Calculations on the reaction O-H* + SiPh(OMe)3 → O-SiPh(OMe)2* + MeOH (SiPh(OMe)3 = trimethoxy(phenyl)silane) on non-crystalline HfO<sub>2</sub> with 6.7 surface OH groups per square nanometer (cell footprint 1.19 nm², gas pressure set to 10 Pa) with transition-state theory on ωB97M-V//r²SCAN+rVV10 (remark: not checked against measurements; one patch of a glass that a learned potential made) yield a k<sub>B</sub> T² d ln k<sub>des</sub>/dT for the gaseous product at 250 °C of 0.54 eV and a decadic logarithm of the rate constant for release of the gaseous product from the surface in s⁻¹ at 250 °C of 11.2.